According to HSE06 on r²SCAN+rVV10 geometries, cubic rocksalt (B1) GaN with lithium and zirconium substituting 12.5% and 25% of the cations, respectively (no applied stress, one SQS realization with cell contents Ga$_{30}$Zr$_{12}$Li$_6$N$_{48}$) (remark: not checked against measurements) has a VBO vs. wurtzite phase, anion-site alignment of -0.19 eV and a CBM relative to wurtzite CBM (aligned at the anions) of -0.42 eV.

At the HSE06 on r²SCAN+rVV10 geometries level, GaN:Sr,Sn (16.7 and 16.7 cat%, respectively), layered hexagonal structure with the layers fixed flat (no applied stress, one SQS realization with cell contents Ga$_{32}$Sr$_8$Sn$_8$N$_{48}$) (remark: not checked against measurements) shows a VBO vs. wurtzite phase, anion-site alignment of -0.14 eV and a CBM relative to wurtzite CBM (aligned at the anions) of -0.04 eV.

At the HSE06 on r²SCAN+rVV10 geometries level, rock salt GaN with Be on 8.33% of the cation sites and Zr on 8.33% of the cation sites (stress-free, one quasi-random Ga40Be4Zr4N48 cell) (remark: not checked against measurements) shows a VBO vs. wurtzite phase, anion-site alignment of 0.05 eV and a CBM relative to wurtzite CBM (aligned at the anions) of -0.65 eV.

At the HSE06 on r²SCAN+rVV10 geometries level, cubic rocksalt (B1) AlN with magnesium and zirconium substituting 12.5% and 12.5% of the cations, respectively (no applied stress, one SQS realization with cell contents Al$_{36}$Mg$_6$Zr$_6$N$_{48}$) (remark: not checked against measurements) shows a VBO vs. wurtzite phase, anion-site alignment of 0.72 eV and a CBM relative to wurtzite CBM (aligned at the anions) of -0.93 eV.

According to HSE06 on r²SCAN+rVV10 geometries, cubic rocksalt (B1) Al$_{0.75}$Sc$_{0.25}$N with magnesium and zirconium substituting 8.33% and 8.33% of the cations, respectively (no applied stress, one SQS realization with cell contents Al$_{28}$Sc$_{12}$Zr$_4$Mg$_4$N$_{48}$) (remark: not checked against measurements) has a VBO vs. wurtzite phase, anion-site alignment of 0.60 eV and a CBM relative to wurtzite CBM (aligned at the anions) of -0.58 eV.